Computed values

Calculations on the reaction Al(NMe3)* + 3 F* → AlF3(NMe3)(g) at the added Al atom (originally bonded to 5 F) on α-AlF3(01-12) with a single AlF3 ad-unit (1.92 nm² surface cell) with HSE06-D3(BJ)//r2SCAN+rVV10 (remark: not checked against measurements; a state may be metastable) yield a desorption energy of the etch product of 2.40 eV. Calculations on the reaction Al(OCH3)* + 2 F* → Al vacancy + AlF2(OCH3)(g) at a top Al atom (originally bonded to 2 O and 2 F) on F-covered amorphous Al2O3 (7.2 F atoms/nm²) (1.11 nm² surface cell) with ωB97M-V//r2SCAN+rVV10 (remark: not checked against measurements; one patch of a glass that a learned potential made; the surface is metastable, as it has a lower form) yield a desorption energy of the etch product of 3.57 eV. Calculations on the reaction Mg(acac)2* → Mg vacancy + Mg(acac)2(g) at a top Mg atom (originally bonded to 5 F) on MgF2 (110) (1.58 nm² surface cell) with HSE06-D3(BJ)//r2SCAN+rVV10 (remark: not checked against measurements; a state may be metastable) yield a desorption energy of the etch product of 4.55 eV. Calculations on the reaction Fe(acac)2* → Fe vacancy + Fe(acac)2(g) at a top Fe atom (originally bonded to 5 Cl) on FeCl2 (10-14) (1.50 nm² surface cell) with rev-vdW-DF2//r2SCAN+rVV10 (remark: not checked against measurements; includes a rearrangement of the surface; its electronic state is in doubt; the vacancy's form may be peculiar to r2SCAN+rVV10) yield a desorption energy of the etch product of 0.76 eV.